First-principles data

Compound & Space group & System & Functional & Remark & Result \\
\hline
ordered Zn₀.₂₅Cd₀.₇₅Se & No. 121 & - & PBE+D3(BJ) & doubtful: the cell and its end members may not have kept one structure & excess enthalpy over a mechanical mixture of P4/nmm ZnSe and P4/nmm CdSe 17.13 meV/atom \\
GeSb₂Se₄ & No. 160 & - & DFT-LDA & - & lowest zone-centre optic mode frequency (negative when imaginary) 47.23 1/cm \\
AlAs₃In₂ & No. 156 & (112̄0) facet, 6.4 Å film & revPBE & - & electron affinity 4.4 eV \\
As₃Mg₂Sn₂ & No. 160 & Mg_Sn⁰ (6-fold site), 28-atom cell & PW91 & - & D(E) averaged from about 0.4 eV below to about 0.4 eV above EF 0.337 states/eV per atom \\
MgCdS2 & P3m1 & neutral Mg vacancy, 36-atom cell, from the pure elements & DFT (PBEsol) & - & E_f 6.0 eV \\
Br₆MgSn₂ & No. 162 & (101̄0) facet, 12.2 Å film & DFT-LDA & - & average nearest-neighbor distance 2.685 angstrom; z_max − z_min of the slab's atomic positions 9.906 angstrom; shortest interatomic distance d_min 2.533 angstrom \\
Ge & Ia-3 & (110) surface, 4.9 Å film, hydrogen-capped & DFT (PBEsol) & - & electron affinity 3.4 eV \\
Ba2Si3Ge & Imm2 & (010) surface, 4.7 Å film & DFT (PBEsol) & - & surface energy σ 0.7 J/m2 \\
ordered Ba₀.₅Ca₀.₅Ga₂P₂ & No. 164 & (112̄0) facet, 5.9 Å film & DFT (PBE) & - & computed band-gap energy 0.0 eV \\
ordered Sn₀.₅Ge₀.₅O₂ & No. 65 & - & HSE03 & - & computed band-gap energy 2.5 eV \\
CHf₂NZr & No. 160 & - & DFT (r2SCAN) & - & heat of formation -1.2 eV atom⁻¹ \\
As₃F₃Ni₂P₂ & No. 8 & ultrathin sheet, 1 layer & rev-vdW-DF2 & - & average nearest-neighbor distance 1.993 angstrom; vertical distance between the top and bottom atoms 3.741 angstrom; lattice parameter along the a axis 6.214 angstrom; lattice parameter b 9.591 angstrom \\